Relaxed structures from a DFT study of H2O adsorbed on Ir(211) precovered with 1.6 (MeCp) per nm²

They can include metastable forms and reference structures, such as a clean host or a free molecule. Learned potentials proposed many of the starting structures, and made any amorphous part.

A slab (C18H23Ir120O), relaxed in rev-vdW-DF2 with the first 60 atoms held:
162
Lattice="13.643 0 0 -2.7286 13.3674 0 0 0 25" pbc="T T F"
Ir 6.822 0 6
Ir -0.273 1.337 6
Ir 6.276 2.674 6
Ir -0.819 4.01 6
Ir 5.73 5.347 6
Ir -1.364 6.684 6
Ir 5.184 8.02 6
Ir -1.91 9.357 6
Ir 4.639 10.694 6
Ir -2.456 12.031 6
Ir 2.183 0.446 6.788
Ir 8.732 1.782 6.788
Ir 1.637 3.119 6.788
Ir 8.186 4.456 6.788
Ir 1.091 5.792 6.788
Ir 7.64 7.129 6.788
Ir 0.546 8.466 6.788
Ir 7.094 9.803 6.788
Ir 0 11.139 6.788
Ir 6.549 12.476 6.788
Ir 11.187 0.891 7.575
Ir 4.093 2.228 7.575
Ir 10.642 3.565 7.575
Ir 3.547 4.901 7.575
Ir 10.096 6.238 7.575
Ir 3.002 7.575 7.575
Ir 9.55 8.912 7.575
Ir 2.456 10.248 7.575
Ir 9.004 11.585 7.575
Ir 1.91 12.922 7.575
Ir 0 0 8.363
Ir 6.549 1.337 8.363
Ir -0.546 2.674 8.363
Ir 6.003 4.01 8.363
Ir -1.091 5.347 8.363
Ir 5.457 6.684 8.363
Ir -1.637 8.02 8.363
Ir 4.912 9.357 8.363
Ir -2.183 10.694 8.363
Ir 4.366 12.031 8.363
Ir 9.004 0.446 9.151
Ir 1.91 1.782 9.151
Ir 8.459 3.119 9.151
Ir 1.364 4.456 9.151
Ir 7.913 5.792 9.151
Ir 0.819 7.129 9.151
Ir 7.367 8.466 9.151
Ir 0.273 9.803 9.151
Ir 6.822 11.139 9.151
Ir -0.273 12.476 9.151
Ir 4.366 0.891 9.938
Ir 10.914 2.228 9.938
Ir 3.82 3.565 9.938
Ir 10.369 4.901 9.938
Ir 3.274 6.238 9.938
Ir 9.823 7.575 9.938
Ir 2.729 8.912 9.938
Ir 9.277 10.248 9.938
Ir 2.183 11.585 9.938
Ir 8.732 12.922 9.938
Ir 6.796 0.004 10.72
Ir 13.345 1.337 10.726
Ir 6.258 2.67 10.725
Ir 12.802 4.008 10.728
Ir 5.708 5.338 10.73
Ir 12.254 6.668 10.725
Ir 5.159 8.01 10.713
Ir 11.703 9.351 10.72
Ir 4.611 10.693 10.709
Ir 11.157 12.032 10.711
Ir 2.148 0.45 11.454
Ir 8.704 1.79 11.479
Ir 1.614 3.126 11.477
Ir 8.173 4.445 11.48
Ir 1.075 5.777 11.478
Ir 7.627 7.115 11.455
Ir 0.512 8.452 11.456
Ir 7.062 9.79 11.456
Ir -0.035 11.132 11.454
Ir 6.517 12.476 11.455
Ir 1.911 12.931 12.249
Ir 11.194 0.905 12.274
Ir 4.101 2.258 12.286
Ir 10.643 3.57 12.287
Ir 3.55 4.901 12.285
Ir 10.105 6.238 12.332
Ir 3.01 7.56 12.289
Ir 9.551 8.907 12.297
Ir 2.462 10.234 12.257
Ir 9.004 11.567 12.274
Ir 6.537 1.342 13.143
Ir -0.543 2.68 13.127
Ir 6.011 4.018 13.133
Ir -1.078 5.351 13.133
Ir 5.46 6.681 13.14
Ir 12.004 8.016 13.1
Ir 4.908 9.355 13.086
Ir 11.456 10.7 13.092
Ir 4.353 12.02 13.145
Ir 10.904 13.362 13.146
Ir 8.968 0.4 13.757
Ir 1.887 1.739 13.764
Ir 7.881 5.817 13.77
Ir 0.795 7.172 13.765
Ir 7.31 8.463 13.762
Ir 0.254 9.806 13.787
Ir 6.791 11.134 13.778
Ir -0.308 12.469 13.776
Ir 8.402 3.099 13.911
Ir 1.307 4.439 13.913
Ir 4.274 0.829 14.495
Ir 10.835 2.156 14.548
Ir 3.189 6.246 14.547
Ir 2.647 8.948 14.543
Ir 2.075 11.59 14.487
Ir 8.63 12.89 14.486
Ir 3.742 3.507 14.567
Ir 10.293 4.885 14.567
Ir 9.758 7.586 14.598
Ir 9.21 10.271 14.59
H 4.927 8.995 15.774
H -0.712 9.612 15.78
C 8.62 3.105 16.091
C 1.51 4.497 16.088
O 4.119 9.247 16.292
H 4.141 10.23 16.283
C 9.697 2.103 16.373
C 2.613 3.522 16.396
C 9.269 4.425 16.391
C 2.124 5.837 16.37
H 7.62 2.908 16.495
H 0.51 4.299 16.494
C 10.675 4.22 16.643
C 3.529 5.678 16.639
C 8.999 8.099 16.567
C 8.708 9.563 16.569
H 9.463 1.091 16.71
C 10.948 2.764 16.661
C 3.841 4.231 16.672
H 1.526 6.683 16.713
C 10.439 7.951 16.652
C 11.03 9.267 16.688
C 9.981 10.251 16.654
H 2.402 2.519 16.772
H 8.692 5.265 16.78
C -1.181 9.55 16.812
H 7.77 9.969 16.948
H 13.061 2.518 17.048
H 10.972 7.071 17.01
H 8.279 7.377 16.954
H 10.133 11.279 16.982
H 5.939 4.211 17.13
H 11.328 4.92 17.171
H 4.15 6.412 17.157
H 5.137 2.628 17.316
H -0.634 8.748 17.328
H -0.978 10.525 17.277
H 12.083 1.072 17.354
C 12.091 2.169 17.431
C 5.012 3.712 17.451
H 12.023 2.45 18.498
H 4.875 3.919 18.528

A slab (C18H23Ir120O), relaxed in rev-vdW-DF2 with the first 60 atoms held:
162
Lattice="13.643 0 0 -2.7286 13.3674 0 0 0 25" pbc="T T F"
Ir 6.822 0 6
Ir -0.273 1.337 6
Ir 6.276 2.674 6
Ir -0.819 4.01 6
Ir 5.73 5.347 6
Ir -1.364 6.684 6
Ir 5.184 8.02 6
Ir -1.91 9.357 6
Ir 4.639 10.694 6
Ir -2.456 12.031 6
Ir 2.183 0.446 6.788
Ir 8.732 1.782 6.788
Ir 1.637 3.119 6.788
Ir 8.186 4.456 6.788
Ir 1.091 5.792 6.788
Ir 7.64 7.129 6.788
Ir 0.546 8.466 6.788
Ir 7.094 9.803 6.788
Ir 0 11.139 6.788
Ir 6.549 12.476 6.788
Ir 11.187 0.891 7.575
Ir 4.093 2.228 7.575
Ir 10.642 3.565 7.575
Ir 3.547 4.901 7.575
Ir 10.096 6.238 7.575
Ir 3.002 7.575 7.575
Ir 9.55 8.912 7.575
Ir 2.456 10.248 7.575
Ir 9.004 11.585 7.575
Ir 1.91 12.922 7.575
Ir 0 0 8.363
Ir 6.549 1.337 8.363
Ir -0.546 2.674 8.363
Ir 6.003 4.01 8.363
Ir -1.091 5.347 8.363
Ir 5.457 6.684 8.363
Ir -1.637 8.02 8.363
Ir 4.912 9.357 8.363
Ir -2.183 10.694 8.363
Ir 4.366 12.031 8.363
Ir 9.004 0.446 9.151
Ir 1.91 1.782 9.151
Ir 8.459 3.119 9.151
Ir 1.364 4.456 9.151
Ir 7.913 5.792 9.151
Ir 0.819 7.129 9.151
Ir 7.367 8.466 9.151
Ir 0.273 9.803 9.151
Ir 6.822 11.139 9.151
Ir -0.273 12.476 9.151
Ir 4.366 0.891 9.938
Ir 10.914 2.228 9.938
Ir 3.82 3.565 9.938
Ir 10.369 4.901 9.938
Ir 3.274 6.238 9.938
Ir 9.823 7.575 9.938
Ir 2.729 8.912 9.938
Ir 9.277 10.248 9.938
Ir 2.183 11.585 9.938
Ir 8.732 12.922 9.938
Ir 6.803 -0.001 10.719
Ir 13.342 1.337 10.732
Ir 6.256 2.665 10.725
Ir 12.805 4.002 10.722
Ir 5.705 5.342 10.723
Ir 12.255 6.672 10.725
Ir 5.158 8.009 10.712
Ir 11.7 9.358 10.718
Ir 4.611 10.701 10.715
Ir 11.158 12.026 10.718
Ir 7.623 7.12 11.45
Ir 2.152 0.448 11.452
Ir 8.709 1.771 11.481
Ir 1.613 3.125 11.478
Ir 8.171 4.445 11.457
Ir 1.07 5.776 11.481
Ir 0.512 8.453 11.457
Ir 7.06 9.799 11.461
Ir -0.036 11.133 11.451
Ir 6.517 12.484 11.48
Ir 11.182 0.901 12.284
Ir 4.101 2.256 12.283
Ir 10.649 3.568 12.321
Ir 3.544 4.901 12.279
Ir 10.103 6.233 12.274
Ir 3.012 7.56 12.287
Ir 9.551 8.88 12.295
Ir 2.464 10.232 12.261
Ir 9.004 11.602 12.279
Ir 1.911 12.934 12.251
Ir 6.538 1.34 13.139
Ir -0.541 2.674 13.136
Ir 6.007 4.022 13.133
Ir -1.081 5.345 13.106
Ir 5.459 6.688 13.142
Ir -1.637 8.028 13.097
Ir 4.903 9.349 13.076
Ir 11.455 10.695 13.144
Ir 10.912 13.364 13.13
Ir 4.348 12.03 13.153
Ir 1.89 1.741 13.763
Ir 8.415 3.143 13.765
Ir 7.86 5.799 13.756
Ir 0.798 7.173 13.762
Ir 7.337 8.459 13.78
Ir 0.257 9.807 13.779
Ir 6.783 11.102 13.764
Ir -0.311 12.463 13.778
Ir 8.942 0.42 13.905
Ir 1.309 4.433 13.922
Ir 4.273 0.826 14.495
Ir 3.187 6.243 14.547
Ir 2.639 8.945 14.545
Ir 9.171 10.235 14.487
Ir 2.069 11.587 14.491
Ir 10.815 2.224 14.554
Ir 3.751 3.508 14.552
Ir 10.305 4.931 14.563
Ir 8.653 12.87 14.555
Ir 9.777 7.619 14.651
H 4.939 9.039 15.767
C 9.15 0.436 16.088
C 1.548 4.465 16.104
H -1.297 7.597 16.172
C 11.373 7.115 16.271
O 4.119 9.26 16.282
H 4.107 10.243 16.28
C 9.724 1.791 16.363
C 2.667 3.504 16.398
C 11.19 5.648 16.365
C 2.15 5.812 16.381
C 7.556 12.865 16.394
H 8.156 0.205 16.492
H 0.559 4.24 16.523
C 11.134 1.68 16.642
C 9.771 5.433 16.592
C 3.562 5.668 16.63
C 9.152 6.788 16.645
C 11.492 0.245 16.665
H 9.087 2.613 16.69
C 3.894 4.225 16.652
H 11.994 4.994 16.707
H 1.55 6.65 16.738
C 10.188 7.792 16.738
H 2.472 2.499 16.777
H 7.377 11.858 16.778
H 8.117 6.958 16.944
H -0.023 0.227 17
H 6.022 4.153 16.965
H 10.901 9.799 17.019
H 4.181 6.409 17.141
H 11.73 2.424 17.177
H 9.349 4.602 17.159
H 5.186 2.616 17.283
H 9.146 9.59 17.31
H 10.092 12.041 17.315
C 5.102 3.708 17.377
C 10.136 9.12 17.426
C 9.977 13.129 17.401
H 5.046 3.969 18.449
H 12.631 0.025 18.473
H 10.328 8.992 18.507

A slab (C18H23Ir120O), relaxed in rev-vdW-DF2 with the first 60 atoms held:
162
Lattice="13.643 0 0 -2.7286 13.3674 0 0 0 25" pbc="T T F"
Ir 6.822 0 6
Ir -0.273 1.337 6
Ir 6.276 2.674 6
Ir -0.819 4.01 6
Ir 5.73 5.347 6
Ir -1.364 6.684 6
Ir 5.184 8.02 6
Ir -1.91 9.357 6
Ir 4.639 10.694 6
Ir -2.456 12.031 6
Ir 2.183 0.446 6.788
Ir 8.732 1.782 6.788
Ir 1.637 3.119 6.788
Ir 8.186 4.456 6.788
Ir 1.091 5.792 6.788
Ir 7.64 7.129 6.788
Ir 0.546 8.466 6.788
Ir 7.094 9.803 6.788
Ir 0 11.139 6.788
Ir 6.549 12.476 6.788
Ir 11.187 0.891 7.575
Ir 4.093 2.228 7.575
Ir 10.642 3.565 7.575
Ir 3.547 4.901 7.575
Ir 10.096 6.238 7.575
Ir 3.002 7.575 7.575
Ir 9.55 8.912 7.575
Ir 2.456 10.248 7.575
Ir 9.004 11.585 7.575
Ir 1.91 12.922 7.575
Ir 0 0 8.363
Ir 6.549 1.337 8.363
Ir -0.546 2.674 8.363
Ir 6.003 4.01 8.363
Ir -1.091 5.347 8.363
Ir 5.457 6.684 8.363
Ir -1.637 8.02 8.363
Ir 4.912 9.357 8.363
Ir -2.183 10.694 8.363
Ir 4.366 12.031 8.363
Ir 9.004 0.446 9.151
Ir 1.91 1.782 9.151
Ir 8.459 3.119 9.151
Ir 1.364 4.456 9.151
Ir 7.913 5.792 9.151
Ir 0.819 7.129 9.151
Ir 7.367 8.466 9.151
Ir 0.273 9.803 9.151
Ir 6.822 11.139 9.151
Ir -0.273 12.476 9.151
Ir 4.366 0.891 9.938
Ir 10.914 2.228 9.938
Ir 3.82 3.565 9.938
Ir 10.369 4.901 9.938
Ir 3.274 6.238 9.938
Ir 9.823 7.575 9.938
Ir 2.729 8.912 9.938
Ir 9.277 10.248 9.938
Ir 2.183 11.585 9.938
Ir 8.732 12.922 9.938
Ir 13.348 1.329 10.731
Ir 6.25 2.657 10.724
Ir 12.8 4.005 10.721
Ir 5.7 5.341 10.719
Ir 12.254 6.678 10.716
Ir 5.155 8.021 10.711
Ir 11.708 9.36 10.721
Ir 4.614 10.696 10.724
Ir 11.169 12.027 10.724
Ir 4.07 13.364 10.729
Ir 7.605 7.12 11.45
Ir 2.17 0.435 11.479
Ir 8.713 1.765 11.476
Ir 1.622 3.106 11.454
Ir 8.152 4.44 11.458
Ir 1.063 5.781 11.45
Ir 0.515 8.466 11.455
Ir 7.058 9.808 11.455
Ir -0.028 11.146 11.477
Ir 6.525 12.482 11.477
Ir 10.1 6.23 12.248
Ir 11.191 0.892 12.288
Ir 4.1 2.229 12.332
Ir 10.651 3.543 12.281
Ir 3.549 4.897 12.297
Ir 3.001 7.559 12.274
Ir 9.55 8.922 12.251
Ir 2.464 10.263 12.277
Ir 9.012 11.612 12.286
Ir 1.911 12.927 12.288
Ir 0.006 0.008 13.134
Ir 6.557 1.337 13.135
Ir -0.545 2.672 13.136
Ir 5.998 4.006 13.1
Ir 12.538 5.344 13.144
Ir 5.451 6.691 13.094
Ir 11.993 8.011 13.136
Ir 4.9 9.353 13.144
Ir 11.449 10.7 13.144
Ir 4.368 12.036 13.128
Ir 1.877 1.806 13.767
Ir 8.426 3.153 13.765
Ir 1.303 4.455 13.753
Ir 7.881 5.797 13.788
Ir 0.784 7.122 13.77
Ir 7.345 8.451 13.773
Ir 0.237 9.759 13.757
Ir 6.801 11.097 13.764
Ir 8.95 0.437 13.909
Ir -0.33 12.454 13.905
Ir 10.265 4.93 14.495
Ir 9.726 7.559 14.493
Ir 2.626 8.879 14.486
Ir 9.188 10.184 14.498
Ir 4.284 0.874 14.568
Ir 10.824 2.255 14.56
Ir 3.747 3.578 14.598
Ir 3.202 6.261 14.588
Ir 2.101 11.514 14.554
Ir 8.65 12.867 14.566
H 6.892 5.632 15.815
H 5.273 9.482 16.02
C 9.138 0.486 16.085
C -0.131 12.462 16.084
C 3.241 0.417 16.385
C 9.759 1.82 16.378
H 6.691 9.128 16.431
C 0.947 11.463 16.375
C 7.5 12.866 16.391
H 8.134 0.29 16.481
H -1.132 12.263 16.48
C 4.645 0.216 16.649
C 11.163 1.645 16.649
C 2.955 4.091 16.559
C 2.666 5.556 16.561
C 11.461 0.196 16.677
H 9.167 2.664 16.734
C 4.392 3.94 16.659
C 4.984 5.256 16.695
C 3.937 6.243 16.663
H 0.714 10.451 16.711
C 2.192 12.129 16.677
H 2.659 1.256 16.767
C 6.415 5.544 16.839
O 5.824 9.357 16.824
H 7.272 11.862 16.756
H 2.228 3.369 16.932
H 1.718 5.96 16.915
H 4.92 3.061 17.029
H 4.104 7.269 16.994
H 4.302 11.87 17.101
H 13.554 0.162 17.16
H 5.291 0.918 17.181
H 11.795 2.37 17.165
H 6.958 4.732 17.344
H 6.596 6.509 17.331
H 10.014 11.948 17.323
H 3.309 10.444 17.427
C 3.321 11.542 17.471
C 9.892 13.031 17.465
H 3.239 11.847 18.53
H 9.742 13.228 18.542

A slab (C18H23Ir120O), relaxed in rev-vdW-DF2 with the first 60 atoms held:
162
Lattice="13.643 0 0 -2.7286 13.3674 0 0 0 25" pbc="T T F"
Ir 6.822 0 6
Ir -0.273 1.337 6
Ir 6.276 2.674 6
Ir -0.819 4.01 6
Ir 5.73 5.347 6
Ir -1.364 6.684 6
Ir 5.184 8.02 6
Ir -1.91 9.357 6
Ir 4.639 10.694 6
Ir -2.456 12.031 6
Ir 2.183 0.446 6.788
Ir 8.732 1.782 6.788
Ir 1.637 3.119 6.788
Ir 8.186 4.456 6.788
Ir 1.091 5.792 6.788
Ir 7.64 7.129 6.788
Ir 0.546 8.466 6.788
Ir 7.094 9.803 6.788
Ir 0 11.139 6.788
Ir 6.549 12.476 6.788
Ir 11.187 0.891 7.575
Ir 4.093 2.228 7.575
Ir 10.642 3.565 7.575
Ir 3.547 4.901 7.575
Ir 10.096 6.238 7.575
Ir 3.002 7.575 7.575
Ir 9.55 8.912 7.575
Ir 2.456 10.248 7.575
Ir 9.004 11.585 7.575
Ir 1.91 12.922 7.575
Ir 0 0 8.363
Ir 6.549 1.337 8.363
Ir -0.546 2.674 8.363
Ir 6.003 4.01 8.363
Ir -1.091 5.347 8.363
Ir 5.457 6.684 8.363
Ir -1.637 8.02 8.363
Ir 4.912 9.357 8.363
Ir -2.183 10.694 8.363
Ir 4.366 12.031 8.363
Ir 9.004 0.446 9.151
Ir 1.91 1.782 9.151
Ir 8.459 3.119 9.151
Ir 1.364 4.456 9.151
Ir 7.913 5.792 9.151
Ir 0.819 7.129 9.151
Ir 7.367 8.466 9.151
Ir 0.273 9.803 9.151
Ir 6.822 11.139 9.151
Ir -0.273 12.476 9.151
Ir 4.366 0.891 9.938
Ir 10.914 2.228 9.938
Ir 3.82 3.565 9.938
Ir 10.369 4.901 9.938
Ir 3.274 6.238 9.938
Ir 9.823 7.575 9.938
Ir 2.729 8.912 9.938
Ir 9.277 10.248 9.938
Ir 2.183 11.585 9.938
Ir 8.732 12.922 9.938
Ir 13.338 1.339 10.716
Ir 6.249 2.672 10.722
Ir 12.798 4.005 10.719
Ir 5.709 5.345 10.72
Ir 12.252 6.683 10.732
Ir 5.164 8.011 10.725
Ir 11.712 9.349 10.723
Ir 4.613 10.69 10.724
Ir 11.163 12.018 10.724
Ir 4.067 13.362 10.719
Ir 1.064 5.795 11.449
Ir 6.53 12.468 11.448
Ir 2.152 0.432 11.456
Ir 8.701 1.781 11.452
Ir 1.603 3.113 11.456
Ir 8.155 4.463 11.48
Ir 7.618 7.118 11.48
Ir 0.52 8.472 11.479
Ir 7.08 9.79 11.453
Ir -0.025 11.12 11.479
Ir 11.19 0.86 12.294
Ir 4.094 2.23 12.273
Ir 10.645 3.581 12.277
Ir 3.549 4.901 12.274
Ir 10.093 6.248 12.284
Ir 3.007 7.596 12.278
Ir 9.557 8.913 12.326
Ir 2.454 10.249 12.279
Ir 9.01 11.582 12.279
Ir 1.92 12.903 12.274
Ir 0.002 0.011 13.092
Ir 6.531 1.329 13.136
Ir 5.995 4.012 13.132
Ir -1.091 5.342 13.13
Ir 5.447 6.684 13.142
Ir -1.635 8.02 13.138
Ir 4.914 9.367 13.134
Ir -2.179 10.686 13.111
Ir 4.367 12.035 13.135
Ir 13.091 2.677 13.152
Ir 6.768 11.14 13.748
Ir 8.97 0.444 13.769
Ir 1.881 1.778 13.781
Ir 8.421 3.075 13.756
Ir 1.329 4.447 13.782
Ir 0.793 7.088 13.761
Ir 7.322 8.488 13.766
Ir -0.308 12.503 13.761
Ir 7.851 5.77 13.901
Ir 0.222 9.79 13.919
Ir 4.261 0.891 14.493
Ir 10.802 2.21 14.489
Ir 3.751 3.553 14.523
Ir 3.178 6.197 14.495
Ir 10.285 4.844 14.551
Ir 9.724 7.567 14.561
Ir 2.657 8.856 14.55
Ir 9.211 10.278 14.57
Ir 2.096 11.611 14.558
Ir 8.675 12.96 14.637
C 8.047 5.776 16.084
C 0.452 9.822 16.102
H -2.457 13.028 16.175
C 10.23 12.516 16.272
C 9.165 4.818 16.383
C 8.641 7.12 16.369
C 1.556 8.845 16.391
C 10.095 11.04 16.359
C 1.073 11.159 16.391
H 7.049 5.551 16.48
H -0.54 9.608 16.52
C 10.049 6.984 16.648
C 8.688 10.779 16.603
C 2.484 10.993 16.635
H 5.913 11.611 16.574
H 8.968 3.808 16.747
H 2.433 4.019 16.715
C 10.385 5.542 16.663
H 8.018 7.947 16.708
C 2.794 9.545 16.653
H 10.922 10.411 16.695
C 8.006 12.105 16.685
C 9.016 13.13 16.739
H 2.887 2.528 16.755
O 3.231 3.447 16.756
H 1.346 7.838 16.757
H 0.482 11.997 16.762
H 12.508 5.477 17.021
H 4.92 9.394 16.978
H 6.241 13.292 17.044
H 11.629 0.77 17.137
H 3.118 11.722 17.143
H 10.657 7.717 17.183
H 8.301 9.934 17.177
C 6.593 12.256 17.152
H 11.673 3.933 17.299
H 4.021 7.9 17.313
C 11.581 5.024 17.407
C 3.981 8.996 17.39
H 6.52 11.963 18.216
H 11.501 5.269 18.482
H 3.931 9.274 18.459
